formula & space group & method & remark & result \\
\hline
TiBr2 & R3m & optB88-vdW & without LO-TO splitting & highest-frequency Γ mode without LO–TO splitting 310 cm⁻¹ \\
Ca$_{2}$CdO$_{3}$ & P-3m1, #164 & HSE06 hybrid DFT & - & theoretical minimum direct band gap 4.119 eV \\